First-principles data

compound & symmetry & system & method & surface energy [J m-2] \\
\hline
CdZn4SeTe4 & R3m & (11-20) surface, 4.3 Å film & HSE06 & 0.18 \\